Computed values

1. Ti2Ca3O7 in Cmcm, wavelength: 589: HSE06 with independent particles optical absorption coefficient at 589 nm (HSE06 bands) 0 per μm, ion-clamped IPA dielectric constant computed on HSE06 bands 4.22, Abbe value based on the HSE06 electronic structure 24.2
2. Ca3SbBO3 in P63/mmc, wavelength: 589: HSE06 with independent particles optical absorption coefficient at 589 nm (HSE06 bands) 0 per μm, ion-clamped IPA dielectric constant computed on HSE06 bands 4.92, Abbe value based on the HSE06 electronic structure 8.2
3. Bi6TiO16P2 in C2, wavelength: 589: HSE06 with independent particles optical absorption coefficient at 589 nm (HSE06 bands) 0 per μm, ion-clamped IPA dielectric constant computed on HSE06 bands 4.41, Abbe value based on the HSE06 electronic structure 26.9